Simulation summary

HSE06 run on CdZr(AsO4)2 in I-4m2 finished: computed direct gap E_g^dir = 5.57 eV, mass per unit volume = 5.45 g/cc, decomposition energy ΔE_d (compound minus competing phases) = 33 meV per atom
r²SCAN run on Al4 P2 S3 in Cc finished: computed direct gap E_g^dir = 2.42 eV
HSE06 run on Cd1 Na1 P1 in Pnma finished: computed direct gap E_g^dir = 0.86 eV, mass per unit volume = 4.39 g/cc, decomposition energy ΔE_d (compound minus competing phases) = -88 meV per atom
r²SCAN run on Au1 La1 Se2 in Pbcm finished: computed direct gap E_g^dir = 1.59 eV